DFT results

wurtzite Al0.75Sc0.25N doped with Zr (6.25% of cation sites), charge-compensated by cation vacancies (2.08% of cation sites) ((0001) film, equibiaxial strain -3%, one SQS realization, cell contents Al32Sc12Zr3N48) was studied in r2SCAN+rVV10 (remark: not checked against measurements), where its a-axis lattice parameter equals 3.177 Å and its unit-cell parameter c equals 5.098 Å.